Computed values

monoclinic HfO2 in #14, tin-sulfur pair (Sn_Hf–S_O), charge -1, spin 1/2, on the O site with 3 Hf at a mean 2.08 Å, about C1 symmetry, nucleus: O with 3 Hf at 2.07 to 2.12 Å, 5.01 Å from the atom with the most spin by HSE06 (remark: this charge is never the stable one) -> oxygen-17 hyperfine interaction tensor eigenvalue closest to zero -7.89 MHz, ¹⁷O HFC principal value Aii (second largest in magnitude) -7.98 MHz, ¹⁷O HFC principal value Aii (greatest in magnitude) -18.4 MHz, A_iso^core(¹⁷O) 2.70 MHz
sapphire (Al2O3), vacancy-hafnium pair (Va_O–Hf_Al), charge -2, spin 1/2, about C1 symmetry, nucleus: O with 3 Al at 1.83 to 1.99 Å and 1 Hf at 2.11 Å, 2.11 Å from the atom with the most spin by HSE06 -> oxygen-17 hyperfine interaction tensor eigenvalue closest to zero -3.31 MHz, ¹⁷O HFC principal value Aii (second largest in magnitude) -3.54 MHz, ¹⁷O HFC principal value Aii (greatest in magnitude) -22.9 MHz, A_iso^core(¹⁷O) 4.32 MHz